Computed values

## OH-terminated amorphous SiO2 (4.1 OH nm⁻²), band of the rock of CH3 bonded to Si (the highest in wavenumber of 3 such; 2 modes per cell) at the reacting site after the step O-H* + SiMe3(NC4H8) → O-SiMe2(NC4H8)* + CH4, supercell cross-section 1.5 nm²
rev-vdW-DF2 results
remark: such values missed their lab check in r2SCAN+rVV10; one small patch, and a learned potential made the glass; the product may have lower forms
harmonic vibrational frequency (intensity-weighted average): 830 cm^-1